Computed values

r2SCAN+rVV10 predicts that K3Ca2US6 in C2/m has a magnetisation of 0.038 T.
r2SCAN predicts that Nb6NiGa in Pm-3 has a magnetisation of 0.16 T and a spin polarisation at Fermi level of 6 %.
r2SCAN+U gives chromium protactinium osmium oxide (CrPaOsO6) in P-31c a magnetisation of 0.11 T.
r2SCAN gives intermetallic ScMg3Ni4 in P4/mmm a magnetisation of 0.075 T and a spin polarisation at Fermi level of 8 %.
r2SCAN predicts that Na3Pu4O12 in P-1 has a magnetisation of 0.21 T.
r2SCAN+rVV10 predicts that barium uranium sulfide (BaUS3) in Imma has a magnetisation of 0.17 T.
r2SCAN+U gives CoNb2(P2O7)3 in P21/c a magnetisation of 0.088 T.
r2SCAN+rVV10 predicts that C32H36FeN4 in P-1 has a magnetisation of 0.039 T.
r2SCAN predicts that actinium aluminum neptunium oxide (AcAlNpO6) in P312 has a magnetisation of 0.089 T.
r2SCAN+U gives francium plutonium chloride (FrPu2Cl6) in C2/m a magnetisation of 0.35 T.
r2SCAN predicts that intermetallic Fe3Ga2 in R-3m has a magnetisation of 1.11 T and a spin polarisation at Fermi level of -35 %.
r2SCAN predicts that intermetallic Cr2MnCo in F-43m has a magnetisation of 0.95 T and a spin polarisation at Fermi level of 87 %.
r2SCAN gives intermetallic Mo2Pt9Zn in P4/mmm a magnetisation of 0.17 T and a spin polarisation at Fermi level of 63 %.
r2SCAN gives barium strontium copper fluoride (BaSr2CuF8) in P-1 a magnetisation of 0.059 T.
r2SCAN gives potassium chromium selenide (KCr5Se8) in C2/m a magnetisation of 0.57 T.
r2SCAN+U predicts that magnesium cobalt oxide (Mg2Co3O8) in P63mc has a magnetisation of 0.27 T.
r2SCAN+U+rVV10 predicts that copper(II) tetrafluoroborate in C2/m has a magnetisation of 0.093 T.
r2SCAN+U gives Mn2Fe3Sb(PO4)6 in R3 a magnetisation of 0.13 T.
r2SCAN predicts that manganese palladium arsenide (Mn3Pd12As) in P4/mmm has a magnetisation of 0.73 T and a spin polarisation at Fermi level of -41 %.
r2SCAN+rVV10 predicts that cesium neptunium bromide (CsNpBr6) in C2/c has a magnetisation of 0.082 T.
r2SCAN gives iron nickel antimonide (FeNi6Sb) in P-6m2 a magnetisation of 0.73 T and a spin polarisation at Fermi level of -52 %.
r2SCAN predicts that thallium plutonium oxide (TlPu2O6) in P-31m has a magnetisation of 0.62 T.
r2SCAN gives intermetallic ZrFe2Pd8 in C2/m a magnetisation of 0.53 T and a spin polarisation at Fermi level of -21 %.
r2SCAN gives NiPt2 in Pnma a magnetisation of 0.45 T and a spin polarisation at Fermi level of -37 %.
r2SCAN predicts that Ni6RhPt in P4/mmm has a magnetisation of 0.78 T and a spin polarisation at Fermi level of -76 %.
r2SCAN+rVV10 gives cesium lanthanum uranium telluride (Cs3La3UTe8) in R-3m a magnetisation of 0.035 T.
r2SCAN gives Cs3Na2LaF9 in P-3m1 a magnetisation of 0.040 T and a spin polarisation at Fermi level of -94 %.
r2SCAN+rVV10 predicts that C6H10Cl4CuN8 in P21/c has a magnetisation of 0.036 T.
r2SCAN+U predicts that cesium rubidium plutonium fluoride (Cs2RbPu3F12) in R-3m has a magnetisation of 0.40 T.
r2SCAN gives intermetallic La4PtIn in F-43m a magnetisation of 0.060 T and a spin polarisation at Fermi level of 23 %.
r2SCAN gives intermetallic FeRhPt14 in Amm2 a magnetisation of 0.45 T and a spin polarisation at Fermi level of -4 %.
r2SCAN predicts that KCeP2S6 in P21/c has a magnetisation of 0.047 T.